Calculated properties

crystal  space group  system  functional  remark  mean outward NN displacement Δr around the defect [Å]  largest displacement of a host atom [Å]
AlGa2AsSb2  Imm2  neutral As antisite on the Sb site (As_Sb) (next to 4 Ga), 30-atom cell  PBEsol  -  -0.136  0.148
Mg3CdZn2O6  P1  neutral O vacancy (site 1 of 6), 24-atom cell  PBEsol  -  -0.042  0.228
MAX-phase GaMo2C  -  neutral Mo antisite on the Ga site (Mo_Ga), 32-atom cell  r2SCAN  -  0.008  0.041
Ti2Hf2CN3  R3m  neutral vacant Hf site (Va_Hf) (next to 6 N), 32-atom cell  PBEsol  -  0.078  0.082
GaAlAs2  Cm  neutral vacant As site (Va_As) (site 2 of 4), 32-atom cell  LDA  -  -0.164  0.552
marcasite-type iron diselenide  Pnnm  neutral vacant Fe site (Va_Fe), 24-atom cell  PBE  doubtful  0.041  0.068
AlNbO4  Pnc2  neutral Nb-on-Al antisite, 48-atom cell  PBEsol  -  0.086  0.155
InPtSc  P31m  neutral In antisite on the Sc site (In_Sc), 27-atom cell  PBEsol  -  0.001  0.066
ZnCdSSe  R3m  neutral vacant Cd site (Va_Cd), 28-atom cell  PBEsol  -  -0.196  0.223
palladium silicide  P31m  neutral Pd antisite on the Si site (Pd_Si) (site 1 of 2), 27-atom cell  PBEsol  -  0.148  0.768
Ti4CN3  P4/mmm  neutral C-on-N antisite (site 2 of 2), 32-atom cell  PBE  -  -0.015  0.029
Mo4S6TeSe  Cm  neutral Se antisite on the S site (Se_S) (site 4 of 6), 24-atom cell  r2SCAN+D3(BJ)  -  0.026  0.027
Mo2WNbSe8  P-6m2  neutral W antisite on the Se site (W_Se) (site 4 of 4), 36-atom cell  r2SCAN+rVV10  -  -0.209  0.217
γ-magnesium hydride  -  neutral vacant Mg site (Va_Mg), 24-atom cell  r2SCAN  -  0.287  2.609
Mg2AsH  P4/mmm  neutral vacant As site (Va_As), 32-atom cell  PBEsol  -  0.018  0.104
tricadmium silicate  P4/nmm  neutral vacant Cd site (Va_Cd) (5-fold site), 36-atom cell  PBE  -  0.092  0.268
Ca2Mg4AsBi3  P3m1  neutral Bi vacancy (site 3 of 3), 30-atom cell  r2SCAN  -  -0.111  0.348
nickel oxide  R-3m  neutral vacant O site (Va_O), 28-atom cell  PBE  -  -0.114  0.119
calcite-type nickel carbonate  -  neutral vacant O site (Va_O), 30-atom cell  PBE  -  -0.152  0.154
Cd3Zn3S5Se  P3m1  neutral Zn-on-Cd antisite (site 3 of 3), 36-atom cell  PBEsol  -  -0.162  0.174
ZnCd2Te3  I-4m2  neutral Zn antisite on the Cd site (Zn_Cd), 30-atom cell  PBEsol  -  -0.145  0.157
hexagonal yttrium disilicide  -  neutral vacant Y site (Va_Y), 24-atom cell  PBEsol  -  -0.039  0.052
Cd2STe  P3m1  neutral vacant S site (Va_S), under -0.75% of biaxial strain in the (0001) plane (on the ordered crystal's own axes), 36-atom cell  PBEsol  -  -0.270  1.039
Zn3MgO4  Amm2  neutral vacant O site (Va_O) (next to 2 Mg and 2 Zn), 32-atom cell  PBEsol  -  -0.108  0.208